the transition state of the gas-phase ligand exchange Ga(CH3)3 + GeH4 → GaH(CH3)2 + GeH3CH3 (singlet path) was studied in ωB97X-D3(BJ), where its Ge···C separation in the nascent bond equals 2.36 Å and its Mayer bond order between the bond-forming Ge and C atoms equals 0.50.

the transition state of the gas-phase ligand exchange Pt(CH3)3Cp + GeH4 → PtH(CH3)2Cp + GeH3CH3 (on the singlet surface) was studied in ωB97X-D3(BJ), where its Ge···C separation in the nascent bond equals 2.79 Å and its Mayer bond order between the bond-forming Ge and C atoms equals 0.15.